Compound  Case  Functional  Remark  O K-edge absorption intensity at the top of peak 1 of 4 (as a cross section) [Mb]  σ_abs at O K-edge peak 2 of 4 [Mb]  Oxygen K-edge X-ray absorption cross section at peak 3 of 4 [Mb]  O K-edge XAS peak cross-section (peak 4 of 4) [Mb]
amorphous InGaZnO4  O atom (neighbours Ga at 1.86 Å (which has 4 O), Zn at 1.91 Å (4 O), Zn at 2.10 Å (5 O), Ga at 2.29 Å (5 O); 2.37 Å from the defect) at an O vacancy (charge +2; the missing O was bonded to 2 In, 1 Ga and 1 Zn; nearest metals Ga at 2.2 Å, Zn at 2.4 Å, In at 2.4 Å, In at 3.0 Å and Zn at 3.4 Å), 1 eV broadening, energy scale calibrated to ZnO's measured peak  r2SCAN with half a core hole  not checked against measurements; a learned potential made the glass  1.25  0.73  0.83  0.53